Simulation summary

Cl2 on Si(100)-(2×1) with each dimer atom capped by a single H, molecular adsorption, coverage 0.85 nm⁻² by r²SCAN+rVV10 (remark: at best metastable, as a reacted form is lower in r2SCAN+rVV10) -> closest-contact distance between adsorbate Cl and surface H atoms not bonded to each other 2.16 angstrom, largest Cl-Cl bond length change upon adsorption 0.043 angstrom